{"formula": "Co4InS8", "sg": "F-43m", "case": "(001) surface, 14.4 Å film", "xc": "DFT-LDA", "D(E) averaged from about 0.2 eV below to about 0.2 eV above EF [states/eV per atom]": 0.510}
{"formula": "(010) La2WMoC3 surface", "sg": "Cm", "case": "6.8 Å film", "xc": "HSE06 hybrid DFT", "D(E) averaged from about 0.2 eV below to about 0.2 eV above EF [states/eV per atom]": 0.450}
{"formula": "(100) ZrNiSi surface", "sg": "Imm2", "case": "9.8 Å film", "xc": "r2SCAN meta-GGA", "D(E) averaged from about 0.2 eV below to about 0.2 eV above EF [states/eV per atom]": 0.690}
{"formula": "Y3PtIn3Sn2", "case": "(10-10) film, about 13 Å thick (on the ordered crystal's own axes), with Si for the outermost Sn", "xc": "r2SCAN meta-GGA", "D(E) averaged from about 0.2 eV below to about 0.2 eV above EF [states/eV per atom]": 0.347}
{"formula": "BaCu2Si", "sg": "Pmmn", "case": "(100) surface, 8.3 Å film", "xc": "r²SCAN+SOC", "remark": "doubtful", "D(E) averaged from about 0.2 eV below to about 0.2 eV above EF [states/eV per atom]": 0.461}
{"formula": "Ni2AgCuAl6", "sg": "P3m1", "xc": "r2SCAN meta-GGA", "D(E) averaged from about 0.2 eV below to about 0.2 eV above EF [states/eV per atom]": 0.183}
{"formula": "(010) PdNi2Ge2 surface", "sg": "Pm", "case": "12.9 Å film", "xc": "BLYP", "D(E) averaged from about 0.2 eV below to about 0.2 eV above EF [states/eV per atom]": 0.497}
{"formula": "RhPt2Sn4", "sg": "R-3m", "xc": "DFT (PBEsol)", "D(E) averaged from about 0.2 eV below to about 0.2 eV above EF [states/eV per atom]": 0.347, "Voigt–Reuss–Hill shear modulus [GPa]": 42.06, "Young's modulus (Voigt–Reuss–Hill average) [GPa]": 113.7, "elastic constant C11 [GPa]": 173.1, "elastic constant C12 [GPa]": 117.6, "elastic constant C13 [GPa]": 90.96}